Within PBEsol, zirconium at the niobium position (ZrNb) in Li₂TaNbO₆ [R3, No. 146] (1 in 4) is found to have a cell length a of 5.229 Å, a unit-cell parameter c of 14.18 Å, an average nearest-neighbor distance at the 6-coordinate dopant site of 2.095 Å and a volumetric strain based on volume per atom of 1.033 %.
Within PW91, a (100)-oriented ZrTaIr₂Si₂ surface [Pmn2₁, No. 31] (7.8 Å film) is found to have a near-Fermi-level density of states (DOS, window half-width ≈ 0.2 eV) of 0.700 states/eV per atom.
Carbon at the nitrogen position (CN) (site 4 of 8) in ordered Ge₁.₅Si₁.₅N₄ [Cc, No. 9] (1 in 16) was studied in PBE, where its calculated ε(lowest unoccupied) − ε(highest occupied) equals 0.000 eV.
A neutral O vacancy (site 2 of 2) in SrMn2O4 [C2/c] (28-atom cell) was studied in PBE, where its net spin magnetic moment per cell equals 0.000 Bohr magnetons and its maximum spin magnetic moment on a single atom equals 3.249 Bohr magnetons.
Within LDA, a neutral selenium-site vacancy (VSe) (site 3 of 3) in arsenic(III) selenide [C2/m, No. 12] (30-atom cell) is found to have a calculated maximum gap around the Fermi energy of 0.413 eV and a calculated ε(lowest unoccupied) − ε(highest occupied) of 0.413 eV. In the lab, undoped As2Se3 (amorphous) shows an optical gap of 1.8 eV (300 K, optical absorption).
Neutral antisite gallium on the indium sublattice (GaIn) (site 1 of 3) in ordered In₁.₅Ga₀.₅O₃ [R3, No. 146] (40-atom cell) was studied in PBEsol, where its mean radial shift ⟨Δr⟩ of the defect's first neighbours (negative if inward) equals -0.118 Å and its largest displacement magnitude among host-lattice atoms equals 0.160 Å.
A sheet of Cr2I5Br was studied in r2SCAN, where its total magnetic moment per atom equals 0.75 μ_B/atom.
Within r2SCAN, a neutral Hf vacancy in rock-salt HfN [Fm-3m] (32-atom cell) is found to have a mean radial shift ⟨Δr⟩ of the defect's first neighbours (negative if inward) of 0.061 Å and a largest displacement magnitude among host-lattice atoms of 0.061 Å.